## Sr$_2$NF in #227
SevenNet-l3i5+D3(BJ) (machine-learned potential) results
polycrystalline longitudinal elastic wave velocity v$_l$: 4.745 km/s
transverse sound velocity v$_t$ of the polycrystalline aggregate: 2.755 km/s
elastic Debye temperature θ$_D$: 343.0 K

## BiAs$_3$Te$_6$ in #11
HSEsol results
computed E$_g$^dir: 0.887 eV